Computed values

At the r2SCAN+rVV10 level, Ag3 Pd2 Y3 [#63] shows a shear modulus of 30 GPa and a Young's modulus of 80 GPa.
According to r2SCAN+rVV10, Cd1 Cl8 Ga2 [#7] has a shear modulus of 7 GPa and a Young's modulus of 19 GPa.